Calculations on centrosymmetric orthorhombic (Pbcn) Hf0.5Zr0.5O2 with Sn dopants on 6.25% of the metal sites (epitaxially strained to the (111) plane of the polar phase at +2% biaxial strain, in its own lowest-energy orientation, single Hf15Zr15Sn2O64 SQS) with r²SCAN+rVV10 yield an average QTAIM atomic charge of Sn of 2.61 e, an average QTAIM atomic charge of Hf of 2.74 e, an average QTAIM atomic charge of Zr of 2.70 e and an average QTAIM atomic charge of O of -1.36 e.

With r²SCAN+rVV10, we obtain for polar orthorhombic (Pca21) ZrO2 with Sn on 6.25% of the cation sites ((111) film, equibiaxial strain -2%, one SQS realization, cell contents Zr30Sn2O64) an average QTAIM atomic charge of Sn of 2.61 e, an average QTAIM atomic charge of Zr of 2.69 e and an average QTAIM atomic charge of O of -1.34 e.